Computed values

Formula; Space group; Case; Theory; Density of states within about 0.2 eV of the Fermi level [states/eV per atom]
orthorhombic Ga₃BNSb₃; Amm2, no. 38; on the lattice of Ga3BNAs3; DFT (r2SCAN); 0.127